We ran RPA@r2SCAN on InAlZnSiN₄ (I4̄, tetragonal) and found that its ZnAl₂SiN₄–ZnIn₂SiN₄ mixing energy (I4̄2m endmembers as reference) is -2.698 meV atom⁻¹.